DFT results

monoclinic CuGaTeS(1 1 0) surface in Cc was studied in r2SCAN, where its specific surface energy equals 0.44 J/m².